Calculated properties

r2SCAN meta-GGA gives a neutral hafnium-site vacancy in HfNi9Si2 (space group P4/mmm) (supercell of 48 atoms) an average nearest-neighbor outward relaxation at the defect site of -0.082 Å and a largest displacement of a host atom of 0.158 Å.
r2SCAN meta-GGA gives a neutral antimony-site vacancy in ordered InAs0.5Sb0.5 (space group Pmc2_1) (supercell of 32 atoms) an average nearest-neighbor outward relaxation at the defect site of -0.133 Å and a largest displacement of a host atom of 0.644 Å.
r2SCAN meta-GGA predicts that a neutral Ge-on-Mo antisite in MoGeO4 (space group I41md) (24-atom cell) has an average nearest-neighbor outward relaxation at the defect site of -0.072 Å and a largest displacement of a host atom of 0.089 Å.
r2SCAN meta-GGA gives a neutral aluminum-site vacancy (next to 5 Al, 4 Cu and 2 Ru) in RuCu4Al5 (space group Cm) (supercell of 30 atoms) an average nearest-neighbor outward relaxation at the defect site of -0.064 Å and a largest displacement of a host atom of 0.276 Å.
r2SCAN meta-GGA predicts that a neutral indium-site vacancy in BaAuIn2Ge (space group I4mm) (supercell of 25 atoms) has an average nearest-neighbor outward relaxation at the defect site of 0.135 Å and a largest displacement of a host atom of 0.192 Å.
r2SCAN meta-GGA gives a neutral ruthenium-site vacancy (next to 6 Ru, 1 Sb and 7 Ti) in Ti5Ru6Sb (space group Immm) (supercell of 24 atoms) an average nearest-neighbor outward relaxation at the defect site of -0.029 Å and a largest displacement of a host atom of 0.142 Å.
HSE06 hybrid DFT gives a neutral aluminum-site vacancy in FeAlF6 (space group R-3) (supercell of 32 atoms) an average nearest-neighbor outward relaxation at the defect site of 0.257 Å and a largest displacement of a host atom of 0.258 Å.
HSE06 hybrid DFT gives a neutral oxygen-site vacancy (site 1 of 4) in TiSi3O8 (space group P3) (supercell of 36 atoms) an average nearest-neighbor outward relaxation at the defect site of -0.315 Å and a largest displacement of a host atom of 0.354 Å.
r2SCAN meta-GGA predicts that a neutral palladium-site vacancy (next to 7 Ga, 1 Hf and 6 Pd) in HfPd3Ga2 (space group P-3m1) (supercell of 36 atoms) has an average nearest-neighbor outward relaxation at the defect site of -0.041 Å and a largest displacement of a host atom of 0.200 Å.
r2SCAN meta-GGA gives neutral silicon on the tin site in SnGeSi12 (space group R3m) (supercell of 56 atoms) an average nearest-neighbor outward relaxation at the defect site of -0.163 Å and a largest displacement of a host atom of 0.196 Å.
HSE06 hybrid DFT predicts that a neutral scandium-site vacancy in LaSc2BiO6 (space group Pmm2) (supercell of 30 atoms) has an average nearest-neighbor outward relaxation at the defect site of 0.556 Å and a largest displacement of a host atom of 2.486 Å.
DFT (PBEsol) predicts that neutral indium on the manganese site (next to 4 Co and 4 Mn) in Mn2CoIn (space group F-43m) (supercell of 32 atoms) (remark: doubtful) has an average nearest-neighbor outward relaxation at the defect site of 0.051 Å and a largest displacement of a host atom of 0.069 Å.
r2SCAN meta-GGA predicts that a neutral indium-site vacancy (site 1 of 3) in In5AlSb6 (space group P-4m2) (supercell of 24 atoms) has an average nearest-neighbor outward relaxation at the defect site of -0.343 Å and a largest displacement of a host atom of 0.353 Å.
r2SCAN meta-GGA predicts that a neutral molybdenum-site vacancy (site 1 of 6) in TiNbMo14 (space group Cmmm) (supercell of 32 atoms) has an average nearest-neighbor outward relaxation at the defect site of -0.025 Å and a largest displacement of a host atom of 0.035 Å.
r2SCAN meta-GGA gives a neutral Nb vacancy in VTa2NbC4 (space group R3m) (32-atom cell) an average nearest-neighbor outward relaxation at the defect site of 0.021 Å and a largest displacement of a host atom of 0.149 Å.
r2SCAN meta-GGA gives a neutral Pd vacancy (13-fold site) in La2Rh2Pd4B (space group P4/mmm) (36-atom cell) an average nearest-neighbor outward relaxation at the defect site of -0.157 Å and a largest displacement of a host atom of 0.157 Å.
r2SCAN meta-GGA gives a neutral Si vacancy (site 5 of 6) in SnGeSi6 (space group P3m1) (32-atom cell) an average nearest-neighbor outward relaxation at the defect site of -0.499 Å and a largest displacement of a host atom of 2.075 Å.
r2SCAN meta-GGA predicts that a neutral W-on-Hf antisite in HfWN (space group P3m1) (27-atom cell) has an average nearest-neighbor outward relaxation at the defect site of 0.133 Å and a largest displacement of a host atom of 0.225 Å.
r2SCAN meta-GGA gives a neutral Au vacancy in Rb4AuICl2 (space group P2/m) (32-atom cell) an average nearest-neighbor outward relaxation at the defect site of 0.031 Å and a largest displacement of a host atom of 0.033 Å.
r2SCAN meta-GGA gives a neutral aluminum-site vacancy (site 2 of 3) in Sr2Pt3AgAl4 (space group P-4m2) (supercell of 30 atoms) an average nearest-neighbor outward relaxation at the defect site of 0.090 Å and a largest displacement of a host atom of 0.136 Å.
r²SCAN+D3(BJ) gives a neutral sulfur-site vacancy (site 2 of 2) in Ga8TeSe5S2 (space group P3m1) (supercell of 48 atoms) an average nearest-neighbor outward relaxation at the defect site of -0.195 Å and a largest displacement of a host atom of 0.395 Å.
r²SCAN+D3(BJ) gives neutral selenium on the antimony site (site 3 of 3) in ScSb3Se6 (space group Cm) (supercell of 30 atoms) an average nearest-neighbor outward relaxation at the defect site of 0.125 Å and a largest displacement of a host atom of 0.241 Å.
r2SCAN meta-GGA gives neutral lanthanum on the platinum site in CaLaPt2Ni6B2 (space group P6/mmm) (supercell of 36 atoms) an average nearest-neighbor outward relaxation at the defect site of 0.102 Å and a largest displacement of a host atom of 0.257 Å.
r2SCAN meta-GGA gives a neutral palladium-site vacancy in Hf2PdH2 (space group I4/mmm) (supercell of 25 atoms) an average nearest-neighbor outward relaxation at the defect site of -0.009 Å and a largest displacement of a host atom of 0.149 Å.